First-principles data

According to MACE-MPA-0 (machine-learned potential), aluminum orthoniobate (AlNbO4) (Cmmm, orthorhombic) has a Hill-averaged shear modulus GH of 99.05 GPa, a Hill Young's modulus EH of 254.6 GPa, a Poisson's ratio (Voigt–Reuss–Hill average) of 0.285, a longitudinal sound velocity vl (polycrystalline) of 8.326 km s⁻¹, a shear sound speed (polycrystalline) of 4.562 km s⁻¹ and a ΘD (elastic) of 687.4 K.
According to PET-OMAD-S (machine-learned potential), Ti2N2S (P-3m1, trigonal) has a Hill-averaged shear modulus GH of 89.00 GPa, a Hill Young's modulus EH of 228.7 GPa, a C11 of 301.3 GPa, a C12 of 146.5 GPa, a C13 of 105.7 GPa and a C33 of 282.6 GPa.